Simulation summary

MS0 run on In2PSb (space group P21/m) finished: electronic density of states near the Fermi level (within about 0.2 eV) = 0.379 states/eV per atom
GGA-PBEsol run on (100)-oriented tetragonal Ca4LaSe5 surface (space group I4/mmm), 8.3 Å thick layer (remark: doubtful) finished: electronic density of states near the Fermi level (within about 0.2 eV) = 0.282 states/eV per atom
r2SCAN+SOC run on (110)-oriented cubic AgAuSn surface (space group F-43m), 6.8 Å thick layer finished: electronic density of states near the Fermi level (within about 0.2 eV) = 0.440 states/eV per atom
GGA-PBEsol run on (001)-oriented monoclinic Pt2Ni5 surface (space group C2/m), 17.0 Å thick layer finished: electronic density of states near the Fermi level (within about 0.2 eV) = 1.624 states/eV per atom, spin polarization around the Fermi energy = -64.46 %, maximum local spin moment = 0.830 Bohr magnetons
vdW-DF2 run on Ir4Ni5 (space group I4/mmm), (110) surface, 22.0 Å film finished: electronic density of states near the Fermi level (within about 0.2 eV) = 1.604 states/eV per atom
GGA-PBEsol run on SrAu2AgGe, slab model of the (010) surface, film thickness ca. 9 Å, Miller indices {100} in the underlying tetragonal lattice, Pb substitution at the outermost Ge positions finished: electronic density of states near the Fermi level (within about 0.2 eV) = 0.527 states/eV per atom
r2SCAN+rVV10 run on (101)-oriented tetragonal W3MoCr2 surface (space group P4/mmm), 11.6 Å thick layer finished: electronic density of states near the Fermi level (within about 0.2 eV) = 0.830 states/eV per atom
HSE run on monoclinic BaZnIn (space group C2/m) finished: electronic density of states near the Fermi level (within about 0.2 eV) = 0.638 states/eV per atom
r2SCAN+SOC run on (001)-oriented tetragonal Ti2Te surface (space group I4/mmm), 13.1 Å thick layer finished: electronic density of states near the Fermi level (within about 0.2 eV) = 1.114 states/eV per atom
GGA-PBEsol run on (0001)-oriented rhombohedral Fe6Co surface (space group R-3m), 5.7 Å thick layer finished: electronic density of states near the Fermi level (within about 0.2 eV) = 1.121 states/eV per atom, spin polarization around the Fermi energy = -33.00 %, maximum local spin moment = 2.864 Bohr magnetons
r²SCAN run on SrNi2Ga2 (space group P4/nmm) finished: electronic density of states near the Fermi level (within about 0.2 eV) = 0.608 states/eV per atom
r²SCAN run on (101)-oriented tetragonal CaY4Rh5 surface (space group P4/mmm), 10.0 Å thick layer finished: electronic density of states near the Fermi level (within about 0.2 eV) = 0.527 states/eV per atom